Calculations on the reaction Ru(CO)3(tmm·H)* + H2 → Ru(CO)2(tmm·H)(H2)* + CO on methylated amorphous SiO2 (a model of SiOCH), with 2.8 Si-CH3 and 1.4 OH per nm², carrying the product of O-H* + Ru(tmm)(CO)3 → O-Ru(CO)3(tmm·H)* (1.45 nm² supercell, gas pressure 10 Pa) with transition-state theory on HSE06-D3(BJ)//r2SCAN+rVV10 (remark: not checked against measurements; a lower path may exist; one patch of a glass that a learned potential made; the precursor's own reaction is doubtful; the slab may have a lower form; with estimated vibrations) yield a log10 of the net rate per site in s⁻¹ at 150 °C, for this reaction in the absence of competing ones of -15.5, a log10 of the net rate per site in s⁻¹ at 250 °C, for this reaction in the absence of competing ones of -12.0, a log10 of the net rate per site in s⁻¹ at 350 °C, for this reaction in the absence of competing ones of -9.6 and a log10 of the net rate per site in s⁻¹ at 450 °C, for this reaction in the absence of competing ones of -7.9.